formula, space group, method, result
Sr2Pd2Sn, "C2/c, No. 15", r2SCAN meta-GGA, unscreened plasma energy of free electrons 2.82 eV; least unscreened plasma energy over polarisations 2.28 eV; lowest plasmon 10.76 eV; plasmonic quality −ε1/ε2 at 633 nm 0.24; sunlight absorbed by an opaque piece 45 %; daylight through a 10 nm film 37 %
PdAgZnGa, "F-43m, No. 216", r2SCAN meta-GGA, unscreened plasma energy of free electrons 8.50 eV; lowest plasmon 12.11 eV; plasmonic quality −ε1/ε2 at 633 nm 2.1; sunlight absorbed by an opaque piece 24 %; daylight through a 10 nm film 52 %; mean interband ε2 from 800 to 2500 nm 4.6
Zr5CS5, C2/m, r2SCAN meta-GGA, unscreened plasma energy of free electrons 3.90 eV; least unscreened plasma energy over polarisations 1.32 eV; lowest plasmon 19.97 eV; plasmonic quality −ε1/ε2 at 633 nm 0.18; sunlight absorbed by an opaque piece 46 %; daylight through a 10 nm film 42 %
Hf2TiIrAu2Al3, "Amm2, No. 38", r2SCAN meta-GGA, unscreened plasma energy of free electrons 2.74 eV; least unscreened plasma energy over polarisations 2.10 eV; lowest plasmon 16.10 eV; sunlight absorbed by an opaque piece 46 %; daylight through a 10 nm film 25 %; width of hyperbolic range 0.00 eV